Simulation summary

A surface Ru atom (bonded to 6 Al and 4 Ru, and to Cl and W of the adsorbate; 0.2 Å above the adsorbate-free surface's top heavy atom; one of 2 alike) beside reacted WOCl4 (split into Cl3OW (on Al and Ru) and Cl (on Al and Ru)) on clean RuAl(110) (surface concentration Γ = 1.00 nm⁻²) was studied in r2SCAN+rVV10 (remark: other products may be lower), where its Ru-Al bond length (min) equals 2.55 Å, its length of the longest ruthenium–aluminum bond equals 2.72 Å, its Ru-Ru bond length (min) equals 2.94 Å, its longest Ru–Ru bond length equals 3.09 Å, its Ru(surface)-Cl(adsorbate) bond distance equals 2.45 Å and its Ru(surface)-W(adsorbate) bond distance equals 2.60 Å.
Within DD-PBE0, oxygen interstitial (O_i) in a-In-Ga-Zn-O with In:Ga:Zn = 4:2:3 (mean across sites, E_F at CBM, reservoir ½O2) (remark: a learned potential made the glass; not checked against measurements, and a related check on crystals missed) is found to have a defect formation energy E^f[X^q] for q = 0 of 0.90 eV and a defect formation energy E^f[X^q] for q = -2 of -1.41 eV.
Within HSE06-D3(BJ)//r2SCAN+rVV10, the reaction Al (adatom) + Sb (top layer) → Al (top layer) + Sb (adatom) (incorporation of an adatom) on clean Si(001)-2×1, with its top layer of Sb (calculated in a cell of 2.36 square nanometers) (remark: its k-points omit Γ, so the gap may be too wide) is found to have a computed gap of the thin slab with its surface states (with Al as an adatom) of 0.93 eV, a highest occupied level of the slab (with Al as an adatom, relative to vacuum) of -4.81 eV, a lowest unoccupied level of the slab (with Al as an adatom, relative to vacuum) of -3.89 eV, a computed gap of the thin slab with its surface states (with Al in the top layer, and the Sb atom that it displaced as an adatom nearby) of 1.25 eV, a highest occupied level of the slab (with Al in the top layer, and the Sb atom that it displaced as an adatom nearby, relative to vacuum) of -5.53 eV and a lowest unoccupied level of the slab (with Al in the top layer, and the Sb atom that it displaced as an adatom nearby, relative to vacuum) of -4.28 eV.
3R-stacked bilayer WS2 (AbA BcB) (layers pressed together at 0.5 GPa, registry given from bottom to top, anions as capital letters) was studied in r2SCAN+rVV10 (remark: not checked against measurements), where its computed E_gap equals 1.5 eV.
the reaction AlBr* + H* → Al* + HBr* on Mo(321) was studied in optB88-vdW//rev-vdW-DF2 (remark: this method puts whole depositions too far uphill), where its energy of reaction with all species adsorbed separately equals 2.32 eV.
Within r²SCAN, a substitutional aluminum impurity next to a substitutional arsenic impurity (AlSi–AsSi) in diamond cubic Si (space group Fd-3m) (ground-state configuration in each charge state) is found to have a relaxation volume of the defect with charge 0 of 6.9 Å³, a dE_f/dε for biaxial strain in the (001) plane, tension positive, q = 0 of -53 meV/%, a strain sensitivity of the defect formation energy under [110] uniaxial tensile stress, signed minimum over orientations (q = 0) of -27 meV/% and a strain sensitivity of the defect formation energy under [110] uniaxial tensile stress, signed maximum over orientations (q = 0) of -23 meV/%.
the gas-phase dissociative ionization e⁻ + Cu(hfac)(vtms) → Cu(vtms) + hfac⁺ (rearranged) + 2 e⁻ (hfac: hexafluoroacetylacetonato, vtms: vinyltrimethylsilane) was studied in ωB97M-V//ωB97X-D3(BJ) (remark: not checked against measurements), where its thermodynamic threshold (T = 0 K) equals 15.14 eV.
Within r2SCAN+rVV10, a neutral Al atom on Ga's site in GaN(0001)-2×2, N adatom structure, H-covered (cell cross-section 1.05 nm² parallel to the surface) is found to have a Bader charge of the Al atom (in the top atomic layer (a covered site)) of 2.46 e, a Bader charge of the Al atom (in the top atomic layer (a site that bears an adatom)) of 2.47 e, a Bader charge of the Al atom (in the third atomic layer) of 2.50 e and a Bader charge of the Al atom (in the fifth atomic layer) of 2.50 e.
the gas-phase reaction Bi(OiPr)3 → Bi(OiPr)2 + OiPr was studied in a collision-limit estimate on ωB97M-V//PBE0-D3(BJ) (remark: not checked against measurements), where its upper bound on log10(k∞/s⁻¹) at 200 °C equals -10.0, its upper bound on log10(k∞/s⁻¹) at 300 °C equals -4.7 and its upper bound on log10(k∞/s⁻¹) at 400 °C equals -0.9.
A carbon interstitial (C_i) in Ta (space group Im-3m) was studied in r²SCAN (remark: not checked against measurements), where its formation energy relative to the most stable C site equals 0.00 eV.
Within r²SCAN, a potassium interstitial (K_i) in low quartz (SiO2) (overall spin moment 0 μB when the defect charge is +1, 1 μB when it is 0) (remark: one charge is never the lowest (negative U); one vibration describes it poorly; from an extrapolated curve; such values missed their lab check) is found to have a Huang–Rhys factor in charge state 0, starting from the geometry of charge state +1 of 140.
Acetylacetone (enol) adsorbed on amorphous Ta2O5 with 4.7 OH per nm² (1.27 nm² cell) was studied in rev-vdW-DF2//r2SCAN+rVV10 (remark: not checked against measurements; one patch of a glass that a learned potential made; the slab has a lower form), where its adsorption energy for molecular (undissociated) adsorption, negative if favorable equals -1.17 eV.
Within B2GP-PLYP-D3(BJ)//ωB97X-D3(BJ), gaseous Ni(CO)3(NH3) (name: amminetricarbonylnickel) (remark: not checked against measurements; the double hybrid and the other functionals disagree; an electronic state is unsure) is found to have a vertical ionization potential of 9.52 eV.
An O atom (bonded to 2 Ga and 2 Zn; 3.72 Å from the defect) at interstitial H (charge -1; as H on metal; nearest metals In at 1.9 Å, Ga at 2.0 Å, Zn at 2.6 Å, Ga at 3.1 Å and Zn at 3.4 Å) in amorphous InGaZnO4 was studied in r²SCAN (remark: not checked against measurements; a learned potential made the glass; usually not the lowest form at this charge; without the cell's charged background, about 0.2 eV higher per unit of positive charge; with the core hole its sign may differ), where its initial-state O 1s core-level binding energy shift relative to the O average in the defect-free film equals 0.34 eV and its initial-state O 1s core-level shift (CLS) from the same atom's binding energy in the pristine structure equals 0.34 eV.
the Al(210) surface vacancy (fcc) (unreconstructed) was studied in r2SCAN + transition-state theory with r2SCAN vibrations (remark: this method missed its lab check on pure metals' adatoms; this ideal face wouldn't be stable in equilibrium), where its log10 D of the defect itself, not weighted by its concentration, in cm²/s at 300 °C across [001] equals -8.1.
Within transition-state theory on r2SCAN+rVV10, a single Ru adatom on clean TiN(100) (remark: this method missed its lab check on barriers) is found to have a surface-diffusion hop rate per path, lowest-barrier direction, 25 °C of 750000 s⁻¹, a surface-diffusion hop rate per path, lowest-barrier direction, 100 °C of 1.4e+07 s⁻¹, a surface-diffusion hop rate per path, lowest-barrier direction, 250 °C of 4.1e+08 s⁻¹ and a surface-diffusion hop rate per path, lowest-barrier direction, 400 °C of 2.6e+09 s⁻¹.
A Ga atom (neighbours O at 1.83, 1.86 and 1.96 Å; H at 2.20 Å; nearest metal Ga at 3.01 Å; 1.87 Å from the defect) with the most spin in its sphere at an O vacancy holding two H (charge +1; as H2; the missing O was bonded to 3 Ga; nearest metals Ga at 1.9 Å, Ga at 2.4 Å, Ga at 2.8 Å, Ga at 3.0 Å and Ga at 3.2 Å) in amorphous 1:4:1 indium-gallium-zinc oxide was studied in HSE06 on r2SCAN geometries (remark: a learned potential made the glass; this form is never the stable one in HSE06), where its s-like net spin within the atom's PAW radius equals 0.182 electrons, its p component of the local spin magnetization in the PAW sphere equals 0.135 electrons and its local d spin magnetization in the PAW sphere equals 0.003 electrons.
Within GGA-PBEsol, a single ruthenium adatom on Cu(100) whose surface layer is a quarter Mn (remark: not checked against measurements; functionals disagree on its spin; the added element's arrangement is assumed) is found to have a lowest-barrier direction's hop activation energy of 1.134 eV and a barrier for replacement of a surface-layer atom by the adatom (exchange process) of 0.852 eV.
Within harmonic transition-state theory on r2SCAN+rVV10//rev-vdW-DF2, the reaction Ru(dmbd)* → Ru* + dmbd* on Ru(0001) (dmbd: 2,3-dimethylbutadiene) (remark: the same calculation in rev-vdW-DF2 missed its lab check on barriers; DFT didn't follow the whole path) is found to have a log10 of the forward rate coefficient in s⁻¹ at 200 °C of 5.1, a log10 of the forward rate coefficient in s⁻¹ at 300 °C of 6.2, a log10 of the forward rate coefficient in s⁻¹ at 400 °C of 6.9 and a base-10 logarithm of the per-site reverse rate constant in s⁻¹ at 300 °C and unit coverages of 4.7.
Within rev-vdW-DF2, the reaction Ti(N(CH3)2)2* → Ti(N(CH3)2)* + N(CH3)2* on Si-terminated TiSi(210) (axes b < c < a) (remark: the saddle has no imaginary mode on a rigid slab) is found to have a Ti-N bond length in the transition state (breaking bond) of 3.36 Å, a net charge on the adsorbate at the saddle point (Bader partitioning) of -0.08 e and a change in forward activation energy on including zero-point energy of -0.02 eV.
the reactant complex of the gas-phase ligand exchange CuCl + BH3 → CuH + BH2Cl (singlet) was studied in PW6B95-D3(BJ)//ωB97X-D3(BJ) (remark: not checked against measurements), where its relative enthalpy ΔH at 298 K (isolated reactants taken as zero) equals -102.9 kJ/mol.
Within optB86b-vdW on r2SCAN geometries, a silver dopant on an aluminum site (AgAl) in CuAl2 (space group I4/mcm) (remark: not checked against measurements) is found to have a dissolution energy of Ag with elemental bulk Ag and Al as reference states of 0.59 eV.
Within r²SCAN, an O atom (neighbours In at 2.15 Å (which has 5 O), In at 2.17 Å (5 O), In at 2.18 Å (5 O), In at 2.19 Å (6 O); 2.79 Å from the defect) at an O vacancy (charge +1; the missing O was bonded to 2 In, 1 Ga and 1 Zn; nearest metals Zn at 2.1 Å, In at 2.2 Å, In at 2.3 Å, Ga at 2.5 Å and In at 3.3 Å) in amorphous 1:2:1 indium-gallium-zinc oxide (remark: not checked against measurements; a learned potential made the glass; this form is never the stable one in HSE06) is found to have an isotropic component of the ¹⁷O hyperfine tensor of -61.5 MHz, a ¹⁷O hyperfine principal value (smallest in magnitude) of -53.6 MHz, a ¹⁷O hyperfine coupling A_yy (intermediate-magnitude principal value) of -54.2 MHz and a largest-magnitude principal component of the oxygen-17 hyperfine interaction of -76.8 MHz.
Within CCSD(T) with measured sublimation enthalpies, the reaction Ir(acac)(CO)2(g) + 9/2 O2(g) → Ir(s) + 6 CO2(g) + CO(g) + 7/2 H2(g) (acac: acetylacetonate) is found to have a heat of reaction at 298 K (ΔH) of -18.61 eV.